DFT results

Crystal; Symmetry; Case; Functional; Remark; Result
O-terminated TiN(111) (1 ML of O on the sites of the next N layer, with H on one third of the O atoms); -; "C atom (in C5H14AlO; bonded to 3 H and Al; one of 2 alike) of reacted AlMe2(OiPr) (turned into C5H14AlO (with H from the slab, on O)), at a coverage of 1.08/nm²"; RPBE ΔSCF on r2SCAN+rVV10 geometries; "not checked against measurements; an idealized termination; other products may be lower; the hole is probably overscreened in this small cell"; C 1s CLS (reference: C bonded to 3 H and Al in gas-phase Al(CH3)2(OiPr), work function φ of the adsorbate-free surface added) -1.77 eV
HCl adsorption on Si(100)-2×1 with a single F on each atom of every dimer; -; molecular adsorbate, areal density 0.85 nm⁻²; RPA@PBEsol//r2SCAN+rVV10; not checked against measurements; E_ad (negative values indicate attraction to the surface) -0.12 eV
bond scission in SiBrI* yielding SiBr* + I* on Si-terminated HfSi(210) (axes chosen so that b < c < a); -; -; harmonic transition-state theory on r2SCAN+rVV10//rev-vdW-DF2; the same calculation in rev-vdW-DF2 missed its lab check on barriers; "log10 k_fwd (s⁻¹) at 200 °C 10.7; log10 k_fwd (s⁻¹) at 300 °C 11.0; log10 k_fwd (s⁻¹) at 400 °C 11.3; log₁₀(k_−1/s⁻¹), reverse step, per site with θ = 1 for each reacting adsorbate, T = 300 °C 10.0"
a free-standing (001) film of 6 cation layers cut from non-polar orthorhombic (Pbcn) ZrO2; -; indexed on a 5.0 × 5.6 × 5.2 Å cell, with 1 H2O taken up on each face per 28 Å² cell; HSE06 on r2SCAN+rVV10 geometries; not checked against measurements; energy of the parent bulk crystal relative to the bulk monoclinic (P21/c) phase 112.1 meV per cation
W-site Cr in free-standing 2H-WSe2 single layer; -; -; r2SCAN+rVV10; -; most stable charge state for E_F at midgap 0.00 e
copper dialuminide; I4/mcm, tetragonal; unsupported (100) film with a thickness of 0.8 nm, made, 8-layer slab, Al-terminated on both sides, outermost Al–Al interlayer spacing 1.09 Å before relaxation, ordered F adlayer on the top surface at 3.5 atoms/nm², transport along [010] at 300 K; PBEsol on rescaled r2SCAN geometries; not checked against measurements; "ballistic conductance per unit width 8.29 G₀/nm; ballistic electrical conductance divided by cross-section area 0.802 ×10¹⁵ S/m²; ratio of ballistic conductance per cross-sectional area to that of the bulk 0.840; (σ/τ)/(σ/τ)_bulk at equal constant τ 0.702; ballistic conductance relative to the clean film along the same crystal direction 1.05"
Au solute atom at a CSL interface of Cu(111) and Ru(0001); -; 0.72 nm² of interface per solute atom, supercell with 13:12 surface cells, rotation angle 16.1°, in-plane strains in Ru of -2.7% and -2.7%; RPBE; "the same calculation in r2SCAN missed its lab check; an idealized interface, with no sites tried inside the Ru; the conductor would break within itself first"; Rice-Wang strengthening energy per solute atom (positive = strengthening, negative = embrittling), solute remaining on the Cu surface -0.46 eV
MeOH adsorbed on chlorinated monoclinic HfO2(-111), with 2.3 terminal Cl and 6.9 bridging Cl per nm²; -; coverage 0.76 per nm², intact; ωB97M-V//r2SCAN+rVV10; not checked against measurements; E_ad (negative values indicate attraction to the surface) -0.56 eV
polar orthorhombic (Pca21) ZrO2 with Al on 3.12% of the cation sites and F on 1.56% of the anion sites; -; stress-free, one quasi-random Zr31AlO63F cell, uniform polarization reversal with oxygen crossing the cation planes, through Pbcm; HSE06 on r2SCAN+rVV10 geometries; -; calculated bandgap (at the transition state) 5.52 eV
Mn-doped antipolar orthorhombic Pbca Hf0.5Zr0.5O2 with 3.12% Mn on the cation sites and 1.56% charge-compensating O vacancies on the O sites; -; σ = 0, single SQS configuration, Zr16Hf15MnO63; r2SCAN; not checked against measurements; "shortest axis of the pseudocubic unit cell 5.025 Å; b_pc (a_pc ≤ b_pc ≤ c_pc) 5.094 Å; longest pseudocubic axis 5.247 Å"
acid dissociation [Ce(HO2)(H2O)6]²⁺ ⇌ [Ce(HO2)(OH)(H2O)5]⁺ + H⁺ in water; -; ligand, in any protonation state: peroxide; ωB97M-V/C-PCM//B3LYP-D4 with no outer waters and a literature proton hydration energy; the same calculation in ωB97M-V/SMD missed its lab check; pK_a at 25 °C 4.2
an extra Zn atom in amorphous SiO2 of ordinary density, built by bond switching; -; charge +2, mean over cells' lowest sites; r2SCAN; "this method missed its lab check; the glass is a bond-switching model"; d_NN of Zn 1.98 Å